HSE06 run on tetragonal KLiCdS2 [I-4m2] finished: computed direct band gap = 2.963 eV
PBEsol run on tetragonal Al2PSb [P-4m2], +2% biaxial strain in the (110) plane finished: computed direct band gap = 0.466 eV